DFT results

Formula, Symmetry, Case, Method, Remark, Result
low-cristobalite SiO2 (101) facet terminated by single silanols at 4.9/nm², -, "C atom (in C2H6GaO; bonded to 2 H, C and Ga) of the adsorbed product of the step O-GaEt2* + H2O → O-GaEt(OH)* + C2H6 (earlier: GaEt3 binds at O-H and loses Et as C2H6), surface coverage 0.61 nm⁻²", PBEsol ΔSCF on r2SCAN+rVV10 geometries, not checked against measurements; the product may have lower forms, "core-level C 1s binding-energy shift (relative to C bonded to 2 H, C and Ga in gaseous GaEt3) 0.48 eV"
Ti adatom on a free-standing 1T-TiS2 monolayer containing a single top-layer S vacancy, -, -, RPBE on r2SCAN+rVV10 geometries, the same calculation in r2SCAN+rVV10 missed its lab check, "energy of the transition state for crossing the sheet, with the free atom as zero -3.45 eV; transition-state energy for passing through the sheet, relative to an adatom on the pristine sheet 1.88 eV"
single Cs atom on freestanding pristine monolayer 1T-HfS2, -, at the energy maximum along the penetration reaction coordinate, r2SCAN+rVV10, the spin state depends on the k-mesh, Cs magnetic moment (Hirshfeld) 0.00 μB; net spin moment 1 μB
lone rhodium atom adsorbed on the (331) plane of its own fcc crystal (Rh), -, "supercell enlarged to 180 sites, unreconstructed", RPBE, not checked against measurements, energy of formation relative to the bulk 0.50 eV
Mo(110) with half a monolayer of O adsorbed at three-fold hollows in a (2×1) pattern, -, "surface Mo atom (bonded to 2 O and 10 Mo, and to O of the adsorbate; 1.1 Å below the adsorbate-free surface's top heavy atom) beside reacted SiMe3(OEt) (split into C3H9Si (on O) and C2H5O (on Mo)), surface coverage 0.89 nm⁻²", r2SCAN ΔSCF on r2SCAN+rVV10 geometries, "its lab check passed, but had no case like this; other products may be lower", Mo 3d5/2 core-level binding energy relative to EF (calibrated against one experimental peak) 228.35 eV; ΔBE(Mo 3d5/2) vs. the substrate peak 0.46 eV; initial-state contribution to the substrate-referenced molybdenum 3d5/2 binding-energy shift 0.61 eV; screening component of the substrate-referenced molybdenum 3d5/2 binding-energy shift -0.15 eV
Pca2_1 ZrO2 (001) slab in vacuum (6 cation layers), -, "polar axis ∥ c, 1×2 cell (53 Å²), OH⁻ adsorption on the (+) face and H⁺ adsorption on the (−) face, 1 each per cell", HSE06 on r2SCAN+rVV10 geometries, not checked against measurements; sensitive to the arrangement of H, E_vac(P+ face) − E_vac(P− face) 1.31 eV
"fluorinated (010)-oriented beta-phase Ga2O3, fluorine areal density 11.6×10¹⁴ cm⁻²", -, "reaction Ga* + 3 F* + N2H4(g) → Ga vacancy + GaF3(N2H4)(g) at a top Ga atom (originally bonded to 3 F and 2 O), A = 1.37 nm² per surface cell", RPBE//r2SCAN+rVV10, "not checked against measurements; the surface is metastable, as it has a lower form", overall reaction energy per atom removed 0.92 eV
CH3CH* → CH3* + CH* on Si-terminated TaSi2(10-12), -, -, optB88-vdW//rev-vdW-DF2, not checked against measurements, "energy change of the surface reaction, each species adsorbed on its own -0.43 eV"
C2H6 adsorbed on bare MgO(100), -, "coverage 0.71 per nm², intact", ωB97M-V//r2SCAN+rVV10, -, "energy of adsorption, negative when adsorption is favorable -0.26 eV"
"monoclinic HfO2 (P21/c) alloyed with La and Ta at 12.5% and 12.5% of the metal sites, respectively", -, "zero stress, one Hf24La4Ta4O64 special quasirandom structure (SQS)", r2SCAN+rVV10, -, density 9.699 g/cc; effective infrared-active mode frequency 316 cm^-1
amorphous InGaZnO4 of low density (5.24 g/cm³), -, "O atom (bonded to 1 In, 1 Ga and 2 Zn; 2.89 Å from the defect) at interstitial H (charge -1; as H on metal; nearest metals Zn at 1.7 Å, Zn at 1.8 Å, Zn at 2.9 Å, In at 3.0 Å and Ga at 3.6 Å)", r2SCAN, such values missed their lab check; a learned potential made the glass; usually not the lowest form at this charge; includes a lasting rearrangement of the glass, NQCC C_Q for ¹⁷O -2.00 MHz; EFG asymmetry parameter η 0.78
wurtzite AlN containing 16.7 at.% scandium relative to total cations, -, "(0001)-oriented film at +3% biaxial strain, single Al40Sc8N48 special quasirandom structure", r2SCAN+rVV10, -, Al effective coordination number 4.0; mean bond length around Al 1.922 Å; Sc effective coordination number 4.1; mean bond length around Sc 2.099 Å; N effective coordination number 3.9; mean bond length around N 1.940 Å
OH-terminated amorphous Al2O3 (7.2 OH nm⁻²), -, "reaction O-H* + MoO2Cl2 → O-MoO2Cl* + HCl at a full inhibitor layer of isopropanol (bound by iPrOH + OH* → C3H7O* + H2O; 3.6 per nm²), less one molecule per cell,, in-plane cell area 1.11 nm², pressure of the gas 10 Pa", transition-state theory on r2SCAN+rVV10, not checked against measurements; one patch of a glass that a learned potential made; the slab has a lower form; with estimated vibrations, log10 of the prefactor of the reaction from the adsorbed state in s⁻¹ at 400 °C 13.2; base-10 logarithm of the unimolecular rate constant from the adsorbed state in s⁻¹ at 400 °C 4.8
monoclinic hafnium(IV) oxide, P21/c, Ni interstitial defect (Ni_i), HSE06, a lower state may be missing; this method missed its lab check on levels, "no-phonon line energy for electron trapping by the defect in charge state +2 2.99 eV; dFC (electron capture, initial charge state +2) 1.40 eV; mean phonon energy ħω for electron capture at q = +2 73 meV; lower limit on the Huang–Rhys factor for electron capture by a center of charge +2 19.2; classical electron capture barrier for charge state +2 0.45 eV; luminescence band maximum for radiative capture of an electron by the defect with charge +2 1.59 eV"
the first intermediate in the aqueous cleavage of the Sn-O bond of Sn(OH)3-OSi(OH)3 (a cluster model of a silicate of Sn) by H3PO4, -, "3 further explicit waters, etchant at 1 mol/L, a path on which the metal first binds the new group; at this point: with the bond whole and a new group other than water on the metal", B3LYP-D4/C-PCM, -, distance between the central Sn and the leaving O 2.016 Å
dissociation of adsorbed WOCl into WCl* and O* on Si-terminated t-WSi2(112) (tetragonal), -, -, rev-vdW-DF2, this method missed its lab check; a much lower path may exist, Ea from the adsorbed reactant 1.27 eV